Calculated properties

Within DFT-r2SCAN, neutral nickel on the aluminum site in NiCu2Al4 (space group I4/mmm) (28-atom cell) is found to have an average nearest-neighbor outward relaxation at the defect site of 0.032 Å and a greatest distance moved by any host atom of 0.148 Å.

A neutral tellurium vacancy in CdHg2STe2 (space group C2) (24-atom cell) was studied in DFT-r2SCAN, where its average nearest-neighbor outward relaxation at the defect site equals -0.157 Å and its greatest distance moved by any host atom equals 1.084 Å.

Neutral magnesium on the copper site (next to 2 Cu and 8 Zn) in MgCu3Zn9 (space group P-1) (26-atom cell) was studied in DFT-r2SCAN, where its average nearest-neighbor outward relaxation at the defect site equals 0.082 Å and its greatest distance moved by any host atom equals 0.139 Å.

Within DFT-r2SCAN, a neutral Zr vacancy in Y3Zr3TaN8 (space group R-3m) (30-atom cell) is found to have an average nearest-neighbor outward relaxation at the defect site of 0.141 Å and a greatest distance moved by any host atom of 0.218 Å.